Computed values

We ran DFT (PBE) on Y2Fe3Ir in R-3m and found that its E_form is -0.33 eV per atom.
When LiRhO2 in Fd-3m is calculated with r2SCAN+rVV10, the E_form is -1.45 eV per atom.